DFT results

GGA-PBE predicts that a V_O (q = 0) center (site 4 of 4) in a sheet of W4S3O5 (36-atom host supercell) (remark: doubtful) has an electron affinity χ of 4.2 eV.
LDA predicts that a neutral S vacancy (site 5 of 5) in W3MoS5Se3 (space group Cm) (24-atom cell, from the pure elements) (remark: doubtful: it includes the strain energy of another functional's geometry) has a formation energy E_f of 3.6 eV.
GGA-PBE gives a Pt_Cu center in Heusler ScCu2In (1 out of 16) a density of states N(E) averaged over approximately EF ± 0.4 eV of 0.384 states/eV per atom.
r²SCAN gives MgY2C2 (space group P-6m2, No. 187) (remark: doubtful) a density of states N(E) averaged over approximately EF ± 0.2 eV of 0.052 states/eV per atom.